First-principles data

[r²SCAN+rVV10] Pca21 Bi2MoO6(110) on P4/nmm CaHI(001): work of separation = 0.259 J/m², shortest distance across = 3.31 Å, interface dipole = 0.0710 eV